Simulation summary

| Crystal | Space group | Functional | Result | experiment |
|---|---|---|---|---|
| Al3 B8 Mo1 | Fmmm | r²SCAN | ρ 4.29 g/cc; energy above the lowest-energy combination of other phases 35 meV per atom; electronic density of states at the Fermi level N(EF) 0.24 per eV per atom | - |
| K1 N3 | Pnnm | r2SCAN+rVV10 | ρ 1.77 g/cc; cohesive energy 4.03 eV per atom | K1 N3 (body-centred tetragonal, I4/mcm): density 2.04 g/cm³ |